Computed values

formula & space group & system & theory & remark & result & measured \\
\hline
wurtzite AlAs & P63mc & neutral As interstitial, 48-atom cell, As-rich & PET-OMat-S (machine-learned potential) & - & defect formation energy 2.76 eV & - \\
RbAu4In2 & I4/mcm & (101) surface, 12.1 Å film & PET-OMat-S (machine-learned potential) & - & surface formation energy 0.39 J/m2 & - \\
Ir2SbAsS2 & P21 & - & DFT (PBEsol) & - & lattice constant a 5.901 Å; unit-cell edge length b 5.901 Å; c-axis length 5.908 Å; D_calc 10.42 g/cm3; mean distance to the closest neighbouring atom 2.394 Å; β angle of the conventional unit cell 91.38 degrees & - \\
rhombohedral lanthanum ferrite & R-3c & - & HSEsol & - & magnetic moment per atom 1.00 Bohr magnetons per atom & LaFeO3 (orthorhombic perovskite, Pnma): saturation moment per atom 0.0088 μB (single crystal, in a saturating field, weak ferromagnetic moment of canted antiferromagnet) \\
intermetallic Hf4PtCd & - & thin film exposing the (100) face, ~12 Å thick ({001} of the parent tetragonal lattice), outermost Hf replaced by Ta & r2SCAN meta-GGA & - & electronic density of states near the Fermi level (within about 0.2 eV) 1.065 states/eV per atom & - \\
tin diselenide & - & neutral Se-on-Sn antisite defect (SeSn) in a sheet, 36-atom supercell & DFT-LDA & - & E_vac − E_VBM 6.26 eV & - \\
manganese iron cobalt phosphide (MnFeCo2P2) & Pmn2_1 & - & SevenNet-l3i5 (machine-learned potential) & - & E_form -0.61 eV/atom & - \\
chromium disilicide & I4/mmm & (110)-oriented surface, d_slab = 10.8 Å & r2SCAN meta-GGA & doubtful: it includes the strain energy of another functional's geometry & surface formation energy 2.17 J/m2 & - \\